Computed values

At the r²SCAN level, Al1 Hf3 N1 in Cmcm shows an EFG V<sub>zz</sub> (Al) of 2.69 ×10²¹ V/m², an aluminum electric field gradient (EFG) asymmetry parameter of 0.62, an Al NQCC (absolute value) of 9.53 MHz, a highest pure quadrupole resonance frequency of aluminum of 2.69 MHz, an EFG V<sub>zz</sub> (N) of -0.63 ×10²¹ V/m² and a nitrogen electric field gradient (EFG) asymmetry parameter of 0.54.
According to r²SCAN, Hf4 Se1 in I-42d has an EFG V<sub>zz</sub> (Hf) of 14.2 ×10²¹ V/m², a hafnium electric field gradient (EFG) asymmetry parameter of 0.89, a Hf NQCC (absolute value) of 1153 MHz, a highest pure quadrupole resonance frequency of hafnium of 226 MHz, an EFG V<sub>zz</sub> (Se) of 1.92 ×10²¹ V/m² and a selenium electric field gradient (EFG) asymmetry parameter of 0.00.
According to r²SCAN, Ga1 Nb1 O5 Sr1 in C2/c has an EFG V<sub>zz</sub> (Sr) of 10.9 ×10²¹ V/m², a strontium electric field gradient (EFG) asymmetry parameter of 0.09, a Sr NQCC (absolute value) of 80.4 MHz, a highest pure quadrupole resonance frequency of strontium of 13.4 MHz, an EFG V<sub>zz</sub> (Ga) of 2.39 ×10²¹ V/m² and a gallium electric field gradient (EFG) asymmetry parameter of 0.40.
According to r²SCAN, Ca1 Cu1 P1 in P6<sub>3</sub>/mmc has an EFG V<sub>zz</sub> (Ca) of -0.62 ×10²¹ V/m², a calcium electric field gradient (EFG) asymmetry parameter of 0.00, a Ca NQCC (absolute value) of 0.615 MHz, a highest pure quadrupole resonance frequency of calcium of 0.132 MHz, an EFG V<sub>zz</sub> (Cu) of 11.8 ×10²¹ V/m² and a copper electric field gradient (EFG) asymmetry parameter of 0.00.
At the r²SCAN level, Ba2 Ga1 H1 O14 P4 in P-1 shows an EFG V<sub>zz</sub> (Ba) of 5.61 ×10²¹ V/m², a barium electric field gradient (EFG) asymmetry parameter of 0.70, a Ba NQCC (absolute value) of 32.0 MHz, a highest pure quadrupole resonance frequency of barium of 17.3 MHz, an EFG V<sub>zz</sub> (Ga) of -1.04 ×10²¹ V/m² and a gallium electric field gradient (EFG) asymmetry parameter of 0.81.
According to r2SCAN+rVV10, Cs4PbSn3Cl12 in Im-3m has an EFG V<sub>zz</sub> (Cs) of 0.36 ×10²¹ V/m², a cesium electric field gradient (EFG) asymmetry parameter of 0.00, a Cs NQCC (absolute value) of 0.030 MHz, a highest pure quadrupole resonance frequency of cesium of 0.006 MHz, an EFG V<sub>zz</sub> (Pb) of 0.00 ×10²¹ V/m² and an EFG V<sub>zz</sub> (Sn) of 0.094 ×10²¹ V/m².
At the r2SCAN+rVV10 level, Ag2 S1 Se3 Sn1 Sr1 in P1 shows an EFG V<sub>zz</sub> (S) of 11.2 ×10²¹ V/m², a sulfur electric field gradient (EFG) asymmetry parameter of 0.68, a S NQCC (absolute value) of 18.7 MHz and a highest pure quadrupole resonance frequency of sulfur of 10.1 MHz.
According to r2SCAN+U, Ca1 Cl6 Cs1 Np1 in P-31c has an EFG V<sub>zz</sub> (Cs) of -2.21 ×10²¹ V/m², a cesium electric field gradient (EFG) asymmetry parameter of 0.00, a Cs NQCC (absolute value) of 0.184 MHz, a highest pure quadrupole resonance frequency of cesium of 0.039 MHz, an EFG V<sub>zz</sub> (Ca) of 0.27 ×10²¹ V/m² and a calcium electric field gradient (EFG) asymmetry parameter of 0.00.
At the r2SCAN+U level, Ga1 Hf1 Mo1 O6 in P4<sub>2</sub>nm shows an EFG V<sub>zz</sub> (Ga) of 2.98 ×10²¹ V/m², a gallium electric field gradient (EFG) asymmetry parameter of 0.86, a Ga NQCC (absolute value) of 12.3 MHz, a highest pure quadrupole resonance frequency of gallium of 6.89 MHz, an EFG V<sub>zz</sub> (Hf) of 20.1 ×10²¹ V/m² and a hafnium electric field gradient (EFG) asymmetry parameter of 0.46.
At the r2SCAN+U level, Sr3NiInO6 in P21/c shows an EFG V<sub>zz</sub> (In) of -11.4 ×10²¹ V/m², an indium electric field gradient (EFG) asymmetry parameter of 0.30, an In NQCC (absolute value) of 212 MHz and a highest pure quadrupole resonance frequency of indium of 35.1 MHz.
At the r²SCAN level, ZrTa3Co2 in Fmm2 shows an EFG V<sub>zz</sub> (Zr) of 9.57 ×10²¹ V/m², a zirconium electric field gradient (EFG) asymmetry parameter of 0.47, a Zr NQCC (absolute value) of 40.7 MHz, a highest pure quadrupole resonance frequency of zirconium of 11.8 MHz, an EFG V<sub>zz</sub> (Co) of 1.57 ×10²¹ V/m² and a cobalt electric field gradient (EFG) asymmetry parameter of 0.35.
At the r2SCAN+U level, Cr1 F4 Sr1 in I4/mcm shows an EFG V<sub>zz</sub> (Sr) of 2.95 ×10²¹ V/m², a strontium electric field gradient (EFG) asymmetry parameter of 0.00, a Sr NQCC (absolute value) of 21.7 MHz, a highest pure quadrupole resonance frequency of strontium of 3.62 MHz, an EFG V<sub>zz</sub> (Cr) of 0.90 ×10²¹ V/m² and a chromium electric field gradient (EFG) asymmetry parameter of 0.68.
At the r²SCAN level, Cd6 O8 Ti1 in Fm-3m shows an EFG V<sub>zz</sub> (Cd) of 5.28 ×10²¹ V/m², a cadmium electric field gradient (EFG) asymmetry parameter of 0.72 and an EFG V<sub>zz</sub> (Ti) of 0.00 ×10²¹ V/m².
According to r²SCAN, Co3 Ge4 Sc2 in Cmce has an EFG V<sub>zz</sub> (Sc) of -2.06 ×10²¹ V/m², a scandium electric field gradient (EFG) asymmetry parameter of 0.72, a Sc NQCC (absolute value) of 11.0 MHz and a highest pure quadrupole resonance frequency of scandium of 2.22 MHz.
According to r²SCAN, Mg1 Rh4 Sc2 Zr1 in R-3m has an EFG V<sub>zz</sub> (Sc) of 0.22 ×10²¹ V/m², a scandium electric field gradient (EFG) asymmetry parameter of 0.00, a Sc NQCC (absolute value) of 1.16 MHz, a highest pure quadrupole resonance frequency of scandium of 0.249 MHz, an EFG V<sub>zz</sub> (Mg) of 0.06 ×10²¹ V/m² and a magnesium electric field gradient (EFG) asymmetry parameter of 0.00.
According to r²SCAN, Rb2ScSi4O10F in P21/m has an EFG V<sub>zz</sub> (Sc) of 4.41 ×10²¹ V/m², a scandium electric field gradient (EFG) asymmetry parameter of 0.09, a Sc NQCC (absolute value) of 23.4 MHz and a highest pure quadrupole resonance frequency of scandium of 5.02 MHz.